Relaxed structures from a DFT study of these cases:
- bis(ethylcyclopentadienyl)ruthenium adsorbed on a full inhibitor layer of aniline (bound by aniline → C6H6N* + ½ H2; 3.5 per nm²) on W(110), with half a layer of O in threefold hollows (2×1)
- the reaction Ru(EtCp)2 → C14H17Ru* + H* (by C-H scission, on the surface's metal atoms; Ru(EtCp)2 = bis(ethylcyclopentadienyl)ruthenium) at a full inhibitor layer of aniline (bound by aniline → C6H6N* + ½ H2; 3.5 per nm²) on W(110), with half a layer of O in threefold hollows (2×1)
- the reaction [C6H5N]H* + Ru(EtCp)2 → [C6H5N]Ru(EtCp)* + EtCpH (Ru(EtCp)2 = bis(ethylcyclopentadienyl)ruthenium) at a full inhibitor layer of aniline (bound by aniline → C6H6N* + ½ H2; 3.5 per nm²) on W(110), with half a layer of O in threefold hollows (2×1)
- bis(ethylcyclopentadienyl)ruthenium adsorbed on a full inhibitor layer of aniline (bound by aniline → C6H6N* + ½ H2; 3.5 per nm²), less one molecule per cell, on W(110), with half a layer of O in threefold hollows (2×1)
- the reaction Ru(EtCp)2 → C14H17Ru* + H* (by C-H scission, on the surface's metal atoms; Ru(EtCp)2 = bis(ethylcyclopentadienyl)ruthenium) at a full inhibitor layer of aniline (bound by aniline → C6H6N* + ½ H2; 3.5 per nm²), less one molecule per cell, on W(110), with half a layer of O in threefold hollows (2×1)
- the reaction [C6H6N]* + Ru(EtCp)2 → EtCp* + [C6H6N]Ru(EtCp) (Ru(EtCp)2 = bis(ethylcyclopentadienyl)ruthenium) at a full inhibitor layer of aniline (bound by aniline → C6H6N* + ½ H2; 3.5 per nm²), less one molecule per cell, on W(110), with half a layer of O in threefold hollows (2×1)

They can include metastable forms and reference structures, such as a clean host or a free molecule. Learned potentials proposed many of the starting structures, and made any amorphous part.

A slab (C44H48N5O12RuW96), relaxed in r2SCAN+rVV10 with the first 48 atoms held:
206
Lattice="13.7798 0 0 -3.9889 12.308 0 0 0 30" pbc="T T F"
W 4.714 0.513 6
W 11.604 0.513 6
W 0.363 1.538 6
W 7.253 1.538 6
W 2.901 2.564 6
W 9.791 2.564 6
W 5.439 3.59 6
W 12.329 3.59 6
W 1.088 4.615 6
W 7.978 4.615 6
W 3.626 5.641 6
W 10.516 5.641 6
W -0.725 6.667 6
W 6.165 6.667 6
W 1.813 7.692 6
W 8.703 7.692 6
W -2.538 8.718 6
W 4.351 8.718 6
W 0 9.744 6
W 6.89 9.744 6
W 2.538 10.77 6
W 9.428 10.77 6
W -1.813 11.795 6
W 5.077 11.795 6
W 0 0 8.235
W 6.89 0 8.235
W 2.538 1.026 8.235
W 9.428 1.026 8.235
W 5.077 2.051 8.235
W 11.967 2.051 8.235
W 0.725 3.077 8.235
W 7.615 3.077 8.235
W 3.264 4.103 8.235
W 10.154 4.103 8.235
W -1.088 5.128 8.235
W 5.802 5.128 8.235
W 1.45 6.154 8.235
W 8.34 6.154 8.235
W 3.989 7.18 8.235
W 10.879 7.18 8.235
W -0.363 8.205 8.235
W 6.527 8.205 8.235
W 2.176 9.231 8.235
W 9.066 9.231 8.235
W -2.176 10.257 8.235
W 4.714 10.257 8.235
W 0.363 11.282 8.235
W 7.253 11.282 8.235
W 6.135 6.665 10.449
W 4.709 0.51 10.469
W 11.605 0.515 10.468
W 0.353 1.528 10.496
W 7.244 1.531 10.488
W 2.874 2.569 10.451
W 9.772 2.572 10.457
W 5.423 3.593 10.486
W 12.319 3.597 10.491
W 1.088 4.617 10.479
W 7.977 4.616 10.467
W 3.611 5.633 10.492
W 10.515 5.641 10.496
W -0.739 6.67 10.464
W 1.807 7.694 10.493
W 8.685 7.701 10.477
W -2.542 8.727 10.462
W 4.354 8.719 10.464
W -0.017 9.736 10.504
W 6.88 9.735 10.484
W 2.514 10.77 10.45
W 9.414 10.771 10.468
W -1.823 11.807 10.496
W 5.066 11.804 10.484
W 4.952 2.169 12.613
W 11.846 2.182 12.607
W 8.187 6.26 12.596
W 4.594 10.376 12.606
W 6.8 0.026 12.736
W 2.555 0.998 12.677
W 9.45 1.023 12.679
W 7.663 3.07 12.75
W -1.088 5.126 12.7
W 5.813 5.114 12.677
W 1.345 6.271 12.651
W 10.874 7.163 12.689
W 6.422 8.223 12.749
W -0.484 8.282 12.743
W 2.209 9.224 12.677
W 9.04 9.217 12.665
W -2.307 10.298 12.697
W 7.286 11.276 12.747
W 13.686 0.002 12.76
W 0.769 3.057 12.763
W 3.171 4.108 12.755
W 10.062 4.128 12.78
W 4.025 7.167 12.75
W 0.398 11.259 12.758
H -0.089 6.533 13.817
O 9.231 7.495 13.831
O 0.966 1.309 13.885
O 7.859 1.324 13.879
O -0.898 3.396 13.886
O 5.991 3.411 13.86
O 4.227 5.428 13.89
O 11.105 5.489 13.907
O 2.382 7.523 13.879
O 0.664 9.547 13.901
O 7.484 9.534 13.892
O 5.618 11.623 13.862
O -1.242 11.658 13.891
N 1.524 12.182 14.45
N 1.918 3.845 14.481
N 8.785 3.883 14.496
N 5.166 7.988 14.477
C -1.862 8.655 14.532
N 8.385 12.127 14.463
H -2.57 9.555 14.571
H 4.871 0.635 14.693
H 11.78 0.609 14.73
H 11.145 7.883 14.727
H 1.359 4.63 14.827
H 8.197 4.652 14.821
H 4.554 8.74 14.797
H 3.945 11.242 15.256
H 11.246 3.264 15.426
H 7.668 7.529 15.384
H 4.401 3.641 15.512
C 9.113 3.091 15.646
C 5.553 7.232 15.635
H -2.986 11.888 15.65
C 2.323 3.109 15.651
C 8.691 11.446 15.693
C 1.861 11.555 15.686
C -1.152 8.749 15.904
H -0.382 9.515 15.877
C 10.437 2.804 15.98
C 6.897 7.033 15.955
H 6.642 10.924 16.03
C 3.14 11.066 15.955
H 0.333 2.446 16.067
C 3.652 3.103 16.076
H 7.054 2.801 16.154
H 3.525 6.827 16.187
C 9.989 11.411 16.197
C 1.356 2.462 16.421
C 8.079 2.578 16.431
H 11.444 6.072 16.379
C -0.567 7.456 16.358
C 7.648 10.88 16.431
C 4.566 6.68 16.452
H -0.112 11.86 16.468
C -1.282 6.23 16.551
H 1.592 7.948 16.582
H -1.915 9.059 16.621
C 0.808 7.209 16.657
C 0.877 11.462 16.673
C -0.35 5.231 16.961
C 0.948 5.837 17.032
C 7.246 6.239 17.045
C 10.716 1.962 17.056
H -0.585 4.204 17.184
C 3.407 10.437 17.168
H 11.747 1.733 17.304
C 4.001 2.466 17.263
H 1.862 5.332 17.309
H 8.295 6.089 17.279
H 4.406 10.061 17.363
C 10.235 10.813 17.431
C 8.364 1.745 17.503
C 4.921 5.903 17.545
C 1.708 1.844 17.614
H 5.036 2.48 17.589
C 7.906 10.265 17.646
C 9.683 1.419 17.81
C 6.261 5.663 17.837
H -2.536 10.825 17.831
C 1.155 10.851 17.886
C 3.033 1.843 18.04
H 7.552 1.318 18.081
C 2.417 10.319 18.134
H 0.945 1.35 18.204
H 4.147 5.456 18.158
H 7.093 9.808 18.2
C 9.203 10.229 18.153
Ru -0.393 6.812 18.449
H 9.904 0.749 18.632
H 0.371 10.77 18.632
H 6.534 5.036 18.679
H 3.308 1.356 18.969
H 2.632 9.825 19.074
H 9.401 9.755 19.108
H 2.832 7.187 19.352
H -1.868 9.085 19.574
H 10.848 6.626 19.888
C -1.331 8.192 19.857
C -1.895 6.892 20.026
H 0.764 8.925 20.132
C 0.064 8.106 20.152
C -0.846 6.008 20.421
C 2.881 7.054 20.435
C 0.374 6.752 20.499
H -0.95 4.954 20.631
H 1.801 5.19 20.567
H 3.832 6.58 20.681
C 1.706 6.219 20.926
H 2.88 8.044 20.895
H 1.732 6.163 22.022

A slab (C30H30N5O12W96), relaxed in r2SCAN+rVV10 with the first 48 atoms held:
173
Lattice="13.7798 0 0 -3.9889 12.308 0 0 0 27.5" pbc="T T F"
W 4.714 0.513 6
W 11.604 0.513 6
W 0.363 1.538 6
W 7.253 1.538 6
W 2.901 2.564 6
W 9.791 2.564 6
W 5.439 3.59 6
W 12.329 3.59 6
W 1.088 4.615 6
W 7.978 4.615 6
W 3.626 5.641 6
W 10.516 5.641 6
W -0.725 6.667 6
W 6.165 6.667 6
W 1.813 7.692 6
W 8.703 7.692 6
W -2.538 8.718 6
W 4.351 8.718 6
W 0 9.744 6
W 6.89 9.744 6
W 2.538 10.77 6
W 9.428 10.77 6
W -1.813 11.795 6
W 5.077 11.795 6
W 0 0 8.235
W 6.89 0 8.235
W 2.538 1.026 8.235
W 9.428 1.026 8.235
W 5.077 2.051 8.235
W 11.967 2.051 8.235
W 0.725 3.077 8.235
W 7.615 3.077 8.235
W 3.264 4.103 8.235
W 10.154 4.103 8.235
W -1.088 5.128 8.235
W 5.802 5.128 8.235
W 1.45 6.154 8.235
W 8.34 6.154 8.235
W 3.989 7.18 8.235
W 10.879 7.18 8.235
W -0.363 8.205 8.235
W 6.527 8.205 8.235
W 2.176 9.231 8.235
W 9.066 9.231 8.235
W -2.176 10.257 8.235
W 4.714 10.257 8.235
W 0.363 11.282 8.235
W 7.253 11.282 8.235
W -0.74 6.666 10.44
W -2.552 8.728 10.446
W 4.714 0.506 10.469
W 11.603 0.514 10.47
W 0.352 1.529 10.492
W 7.247 1.532 10.493
W 2.876 2.562 10.456
W 9.773 2.574 10.465
W 5.429 3.592 10.49
W 12.317 3.602 10.494
W 1.089 4.613 10.473
W 7.982 4.62 10.473
W 3.617 5.631 10.493
W 10.517 5.649 10.507
W 6.138 6.665 10.457
W 1.815 7.69 10.486
W 8.682 7.705 10.488
W 4.351 8.718 10.473
W -0.012 9.734 10.477
W 6.882 9.736 10.493
W 2.516 10.764 10.459
W 9.405 10.772 10.464
W -1.829 11.798 10.493
W 5.064 11.802 10.492
W 4.956 2.161 12.61
W 11.855 2.166 12.61
W 1.339 6.264 12.622
W 8.209 6.258 12.611
W -0.466 8.265 12.632
W -2.282 10.322 12.643
W 4.596 10.364 12.617
W 2.558 1.003 12.683
W 9.456 1.017 12.687
W -1.055 5.143 12.698
W 5.825 5.109 12.685
W 10.929 7.164 12.696
W 2.205 9.21 12.695
W 9.096 9.213 12.69
W 6.8 0.007 12.756
W 13.685 0.012 12.754
W 0.764 3.065 12.751
W 7.678 3.074 12.757
W 3.175 4.11 12.753
W 10.074 4.123 12.796
W 4.036 7.164 12.756
W 6.439 8.219 12.759
W 0.409 11.266 12.753
W 7.299 11.268 12.752
O 9.295 7.5 13.84
O 0.97 1.319 13.884
O 7.854 1.319 13.883
O -0.903 3.428 13.873
O 6 3.401 13.86
O 4.235 5.42 13.888
O 11.123 5.514 13.902
O 2.346 7.508 13.868
O 0.553 9.483 13.86
O 7.5 9.523 13.89
O -1.265 11.61 13.864
O 5.629 11.618 13.865
N 1.914 3.86 14.48
N 8.81 3.857 14.516
N 5.173 7.97 14.488
N 1.541 12.061 14.482
N 8.425 12.077 14.482
H 4.945 0.525 14.809
H 11.815 0.535 14.798
H 1.337 4.638 14.804
H 8.226 4.626 14.85
H 4.575 8.73 14.818
H 11.256 3.149 15.411
H 4.389 3.314 15.405
H 7.653 7.357 15.381
H -2.898 11.436 15.397
H 4.004 11.385 15.37
C 2.265 3.075 15.63
C 5.522 7.182 15.634
C 1.872 11.277 15.635
C 8.752 11.297 15.64
C 9.123 3.042 15.651
C 6.852 6.89 15.939
C 3.194 10.955 15.944
C 10.439 2.7 15.962
C 3.598 2.825 15.956
C 10.072 10.996 15.964
H 0.218 2.734 16.158
H 7.063 2.828 16.193
H 3.473 6.915 16.202
H -0.18 11.085 16.214
H 6.692 11.053 16.181
C 1.251 2.539 16.425
C 8.082 2.557 16.446
C 4.504 6.681 16.447
C 7.717 10.816 16.447
C 0.843 10.827 16.464
C 10.703 1.834 17.021
C 3.907 1.997 17.034
C 7.152 6.053 17.012
C 3.474 10.141 17.041
C 10.351 10.179 17.056
H 8.19 5.833 17.241
H 11.729 1.569 17.254
H 4.947 1.807 17.279
H -2.396 9.943 17.291
H 4.505 9.891 17.271
C 1.566 1.722 17.501
C 8.353 1.699 17.501
C 4.811 5.856 17.519
C 8.004 10.012 17.539
C 1.132 10.031 17.562
C 9.663 1.317 17.782
C 2.895 1.433 17.8
C 6.135 5.522 17.794
C 2.447 9.667 17.845
C 9.322 9.677 17.84
H 0.771 1.286 18.094
H 7.536 1.3 18.092
H 4.01 5.448 18.125
H 7.194 9.619 18.143
H 0.325 9.677 18.192
H 9.87 0.63 18.593
H 3.139 0.78 18.63
H 6.371 4.86 18.62
H 2.667 9.028 18.691
H 9.54 9.033 18.683
